Simulation summary

compound & symmetry & case & functional & result \\
\hline
rhombohedral ordered GeS$_{0.2}$Se$_{0.4}$Te$_{0.4}$ & R3m & - & MACE-MPA-0 (machine-learned potential) & wavenumber of the lowest-lying optical phonon at the Brillouin zone centre (negative if imaginary) -77.48 cm⁻¹ \\
cubic NaCdIrH$_6$ & F$\bar{4}$3m & same cell size and shape as NaMgIrH$_6$ & DFT-r2SCAN & wavenumber of the lowest-lying optical phonon at the Brillouin zone centre (negative if imaginary) 86.79 cm⁻¹; average high-frequency dielectric constant 4.670; directionally averaged long-wavelength refractive index 2.161; birefringence Δn (n$_e$ − n$_o$) 0.000 \\